Calculated properties

We ran transition-state theory on r²SCAN+rVV10 on the reaction OH* + NH3 → NH2* + H2O (surface group's replacement) on α-cristobalite SiO2(101) with 4.9 single silanols per nm² (1.63 nm² cell) (remark: not checked against measurements; a higher saddle may lie on the way) and found that its log10 of the rate constant of crossing the barrier in s⁻¹ (from the adsorbed state, 300 °C) is -3.6 and its log10 of the rate constant of crossing the barrier in s⁻¹ (from the adsorbed state, 400 °C) is -1.4.

We ran transition-state theory on rev-vdW-DF2//r²SCAN+rVV10 on the reaction Ge-H* + SiH2Cl2 → Ge-Cl* + SiH3Cl (ligand's swap with surface hydrogen) on H-passivated Ge(100)-(2×1), each dimer atom bonded to one H (1.28 nm² simulation cell) (remark: not checked against measurements) and found that its log10 of the rate constant of crossing the barrier in s⁻¹ (from the adsorbed state, 300 °C) is 2.3 and its log10 of the rate constant of crossing the barrier in s⁻¹ (from the adsorbed state, 400 °C) is 3.8.

When the ligand transfer O* + COF2 → O-COF* + F*, which hands F to a top Al atom (originally bonded to 3 O) on bare alpha-Al$_2$O$_3$(0001) (in-plane supercell area: 1.37 nm2) is calculated with transition-state theory on rev-vdW-DF2//r²SCAN+rVV10 (remark: not checked against measurements; a barrierless path may exist; a higher saddle may lie on the way; the saddle covers only a later part of the step), the log10 of the rate constant of crossing the barrier in s⁻¹ (from the adsorbed state, 150 °C) is 10.1, the log10 of the rate constant of crossing the barrier in s⁻¹ (from the adsorbed state, 250 °C) is 10.5 and the log10 of the rate constant of crossing the barrier in s⁻¹ (from the adsorbed state, 350 °C) is 10.8.

We ran transition-state theory on RPBE//r²SCAN+rVV10 on the etch step (*Si)2SiBr2 → the surface without it + SiBr2(g) (SiBr2 leaving; once the site has reacted with 1 HBr) on H/Si(111) at a coverage of one H on every top-layer Si atom (lateral cell size: 1.15 nm²) (remark: r2SCAN+rVV10 missed its lab check on barriers; the saddle may be that of another motion) and found that its log10 of the rate constant of crossing the barrier in s⁻¹ (25 °C) is -14.7, its log10 of the rate constant of crossing the barrier in s⁻¹ (250 °C) is -2.1 and its log10 of the rate constant of crossing the barrier in s⁻¹ (600 °C) is 4.7.

We ran transition-state theory on r²SCAN+rVV10 on the etch step (*N)2(*NH)Si(OH) + H2O(g) + H2O(g) → (*N)2Si(OH)2···*NH2 + H2O(g) (H2O adding across the Si-N back bond (to *NH), with a second H2O as the proton's relay) on β-Si3N4(0001) with 6.0 OH and 6.0 NH per nm² (1.50 nm² cell) (remark: this method missed its lab check on barriers; a higher saddle may lie on the way; the surface is metastable, as it has a lower form) and found that its log10 of the rate constant of crossing the barrier in s⁻¹ (from the adsorbed state, 25 °C) is -35.0, its log10 of the rate constant of crossing the barrier in s⁻¹ (from the adsorbed state, 250 °C) is -15.0 and its log10 of the rate constant of crossing the barrier in s⁻¹ (from the adsorbed state, 600 °C) is -4.5.

When the reaction S (adatom) + Si (top layer) → S (top layer) + Si (adatom) (an adatom's exchange into the top layer) on clean Si(001)-2×1, strained by +3.0% in its plane (2.51 nm² cell) is calculated with transition-state theory on rev-vdW-DF2//r²SCAN+rVV10 (remark: not checked against measurements; a bare dimer is flat rather than buckled in some state; a lower path may exist; a structure isn't fully relaxed; on this stretched face a flat dimer may be lower), the log10 of the rate constant of crossing the barrier in s⁻¹ (from an intermediate, 400 °C) is -1.2, the log10 of the rate constant of crossing the barrier in s⁻¹ (from an intermediate, 600 °C) is 2.1, the log10 of the rate constant of crossing the barrier in s⁻¹ (from an intermediate, 800 °C) is 4.2 and the log10 of the rate constant of crossing the barrier in s⁻¹ (from an intermediate, 1000 °C) is 5.7.

When the etch step (*GeH)(*Si)2Si(OH) + HF(g) + HF(g) → (*GeH)(*Si)2SiF + HF(g) + H2O(g) (HF replacing OH, with a second HF as the proton's relay) on Si0.5Ge0.5(100), with OH on each dimer's Si and H on its Ge, on alternate sides of the row (at the Si that starts bonded to O at 1.66, Si at 2.35, Si at 2.36 and Ge at 2.47 Å, whose 1.66 Å bond breaks, 1.22 nm² cell) is calculated with transition-state theory on HSE06-D3(BJ)//r²SCAN+rVV10 (remark: r2SCAN+rVV10 missed its lab check on barriers; one random arrangement of the alloy), the log10 of the rate constant of crossing the barrier in s⁻¹ (from the adsorbed state, 25 °C) is -5.2, the log10 of the rate constant of crossing the barrier in s⁻¹ (from the adsorbed state, 250 °C) is 2.0 and the log10 of the rate constant of crossing the barrier in s⁻¹ (from the adsorbed state, 600 °C) is 5.8.

We ran transition-state theory on r²SCAN+rVV10 on the ligand transfer F* + Hacac → acac* + HF, which hands acac to a top Al atom (originally bonded to 3 N and 3 F) on AlN(0001) at θ(F) = 0.75 ML with respect to top-layer Al (in-plane supercell area: 1.33 nm2) (remark: this method missed its lab check on barriers; a bond has opened before the start, over an unknown barrier; the barrier may be largely the molecule's release from another site; the polar slab has an unscreened field; the products lie above the transition state) and found that its log10 of the rate constant of crossing the barrier in s⁻¹ (from the adsorbed state, 150 °C) is 7.0, its log10 of the rate constant of crossing the barrier in s⁻¹ (from the adsorbed state, 250 °C) is 8.1 and its log10 of the rate constant of crossing the barrier in s⁻¹ (from the adsorbed state, 350 °C) is 8.9.

We ran transition-state theory on rev-vdW-DF2//r²SCAN+rVV10 on the reaction OH* + MeOH → OMe* + H2O (surface group's replacement) on hydroxylated anatase TiO$_2$(001) with 4.7 terminal OH/nm² (1.28 nm² simulation cell) (remark: not checked against measurements; the products lie above the transition state) and found that its log10 of the rate constant of crossing the barrier in s⁻¹ (from the adsorbed state, 300 °C) is 8.7 and its log10 of the rate constant of crossing the barrier in s⁻¹ (from the adsorbed state, 400 °C) is 9.4.

When the etch step *Pd + *F → PdF(g) (the Pd is an adatom, and takes F from the terrace) on Pd(111) at a terrace loading of 1.0 F/nm² (in-plane supercell area: 1.05 nm2) is calculated with transition-state theory on r²SCAN+rVV10 (remark: not checked against measurements; a higher saddle may lie on the way; r2SCAN+rVV10's magnetism here may be an artefact; the products lie above the transition state), the log10 of the rate constant of crossing the barrier in s⁻¹ (25 °C) is 10.8, the log10 of the rate constant of crossing the barrier in s⁻¹ (250 °C) is 11.7 and the log10 of the rate constant of crossing the barrier in s⁻¹ (600 °C) is 12.1.

We ran transition-state theory on rev-vdW-DF2//r²SCAN+rVV10 on the reaction Cl* + H* → HCl(g) (recombinative desorption) at two bonded surface atoms (Ga-Cl and P-H) on otherwise clean GaP(110) surface (computational cell spanning 1.25 nm^2) (remark: r2SCAN+rVV10 missed its lab check on barriers; the products lie above the transition state) and found that its log10 of the rate constant of crossing the barrier in s⁻¹ (400 °C) is 3.2, its log10 of the rate constant of crossing the barrier in s⁻¹ (550 °C) is 5.0 and its log10 of the rate constant of crossing the barrier in s⁻¹ (700 °C) is 6.2.